Simulation summary

Q: What does vdW-DF give for HfTiSnPtSe8 (P2/m) (remark: doubtful: the cell and its end members may not have kept one structure)?
A: The mixing enthalpy with respect to P2/m Hf2SnPtSe8 and P2/m Ti2SnPtSe8 is -1.975 meV per atom.